First-principles data

KIn5S8 (potassium indium sulfide) [C2/m], v_{In}⁰ (site 3 of 3), 28 atoms/cell | MS1 | net spin magnetic moment per cell 0.999 μB
In2GaSe3 (indium gallium selenide) [C2/m], v_{In}⁰ (next to 1 In and 3 Se), 36 atoms/cell | LDA | net spin magnetic moment per cell 1 μB | maximum local spin moment 0.488 μB
La3AgSnSe7 [P63], I substituting for Se (site 2 of 3), 1 in 14 | PBEsol (remark: doubtful: the moment doesn't fit the electron count, so bands are partly filled on this k-mesh) | net spin magnetic moment per cell 0.663 μB | maximum local spin moment 0.100 μB
NaCl (sodium chloride), v_{Cl}⁰, 32 atoms/cell | r2SCAN | net spin magnetic moment per cell 1 μB | maximum local spin moment 0.011 μB
Sc2VO5 (scandium vanadium oxide) [I-4], In_{V} (4-fold site), 1 in every 5 substituted | r²SCAN+rVV10 | net spin magnetic moment per cell 3 μB | maximum local spin moment 0.627 μB
Ba2UZnO6 (barium uranium zinc oxide) [Fm-3m], U_{Ba}⁰, 40 atoms/cell | PBEsol+SOC (remark: doubtful: the moment doesn't fit the electron count, so bands are partly filled on this k-mesh) | net spin magnetic moment per cell 3.058 μB | maximum local spin moment 1.157 μB | largest single-atom μ_orb (magnitude) 1.525 μB
Ga2AlSb3 (gallium aluminum antimonide) [Pmm2], Ga_{Sb}⁰ (site 1 of 4), 24 atoms/cell | r2SCAN (remark: doubtful) | net spin magnetic moment per cell 0.443 μB | maximum local spin moment 0.059 μB
alpha-TeO2 [P41212], Mn substituting for Te, 1 in 16 | WC | net spin magnetic moment per cell 3 μB | maximum local spin moment 2.492 μB
beta-Ti4Bi2O11, vanadium at the Ti position (site 2 of 2), 1 in every 8 substituted | LDA+U | net spin magnetic moment per cell 1 μB | maximum local spin moment 0.951 μB
In2AlN3 [P3m1], neutral Al vacancy (site 2 of 2), 36-atom cell | LDA (remark: doubtful: the moment doesn't fit the electron count, so bands are partly filled on this k-mesh) | net spin magnetic moment per cell 1.973 μB | maximum local spin moment 0.704 μB
SiO2 [P6_322], Nb_{Si}, 1 in every 12 substituted | HSE06 | net spin magnetic moment per cell 1 μB | maximum local spin moment 0.783 μB
CsLi2YBr6 (cesium lithium yttrium bromide) [P1], v_{Br}⁰ (site 6 of 6), 30 atoms/cell | r²SCAN+D3(BJ) | net spin magnetic moment per cell 1 μB | maximum local spin moment 0.171 μB
wurtzite MgTe, Re_{Mg}, 1 in every 24 substituted | SCAN+rVV10 | net spin magnetic moment per cell 5.004 μB | maximum local spin moment 3.568 μB
double perovskite La2MgGeO6, K_{La}, 1 in every 6 substituted | PBEsol+SOC | net spin magnetic moment per cell 1.951 μB | maximum local spin moment 0.297 μB | largest single-atom μ_orb (magnitude) 0.006 μB
In3GaSe2S2 [P3m1], Sn substituting for In (site 4 of 6), 1 in 18 | rVV10 (remark: doubtful) | net spin magnetic moment per cell 0.333 μB | maximum local spin moment 0.041 μB
VTeSe4 [C2/m], Bi_{Te}, 1 in every 6 substituted | HSE06+D3(BJ) | net spin magnetic moment per cell 6.538 μB | maximum local spin moment 1.708 μB
chalcopyrite ZnGeP2 [I-42d], Co_{Ge}, 1 in every 8 substituted | PBEsol+SOC | net spin magnetic moment per cell 0.997 μB | maximum local spin moment 0.657 μB | largest single-atom μ_orb (magnitude) 0.022 μB
AlRbSbH [R3m], v_{H}⁰, 32 atoms/cell | r²SCAN+D3(BJ)-ATM | net spin magnetic moment per cell 1 μB | maximum local spin moment 0.213 μB
BaPt [P63/mmc], Al substituting for Pt, 25% Al | rSCAN (remark: doubtful) | net spin magnetic moment per cell 0.223 μB | maximum local spin moment 0.022 μB
AcRhH6 [R-3m], Ni substituting for Rh, 1 in 4 | r²SCAN+rVV10 (remark: doubtful: the moment doesn't fit the electron count, so bands are partly filled on this k-mesh) | net spin magnetic moment per cell 0.621 μB | maximum local spin moment 0.223 μB
Tl2O2ClBr [Pmm2], Te_{Br}, 1 in every 4 substituted | r²SCAN+D4 | net spin magnetic moment per cell 1 μB | maximum local spin moment 0.627 μB
MgO [Fm-3m], Pt substituting for Mg, 1 in 27 | BEEF-vdW | net spin magnetic moment per cell 1.999 μB | maximum local spin moment 1.277 μB
CuBaAsS4 [I-4], v_{As}⁰, 28 atoms/cell | r2SCAN | net spin magnetic moment per cell 1 μB | maximum local spin moment 0.250 μB
2H-SiC, Au_{Si}, x_Au = 4.17% | MS-B86bl | net spin magnetic moment per cell 3 μB | maximum local spin moment 0.563 μB
Fe6CoSi [P4/mmm], Sb substituting for Si, 1 in 4 | PBEsol | net spin magnetic moment per cell 57.04 μB | maximum local spin moment 2.465 μB
orthorhombic MgSiN2, Sb_{Mg}, 1 in every 8 substituted | r2SCAN | net spin magnetic moment per cell 1 μB | maximum local spin moment 0.210 μB
K2Al2O3F2 [C2/m], P substituting for O (4-fold site), 1 in 12 | r2SCAN | net spin magnetic moment per cell 1 μB | maximum local spin moment 0.444 μB
Al3Ga4N3P4 [Cm], C_{N} (next to 4 Al), 1 in every 9 substituted | PBE0-1/3 (remark: doubtful: the cell isn't fully relaxed) | net spin magnetic moment per cell 0.000 μB | maximum local spin moment 0.096 μB
BaLaNiBiO6 [Cm], Ge substituting for Bi, 1 in 4 | r²SCAN+rVV10 | net spin magnetic moment per cell 7 μB | maximum local spin moment 1.552 μB
In4P3Sb [P1], Sn_{Sb}, 1 in every 4 substituted | HSE06 (remark: doubtful) | net spin magnetic moment per cell 0.000 μB | maximum local spin moment 0.000 μB
Ca3WO6 (calcium tungsten oxide) [R-3], vanadium at the W position (site 1 of 2), 1 in every 4 substituted | r2SCAN | net spin magnetic moment per cell 1 μB | maximum local spin moment 0.151 μB
Ta2BaAs2O11 [R-3m], Ge_{As}, x_Ge = 25% | LDA | net spin magnetic moment per cell 1 μB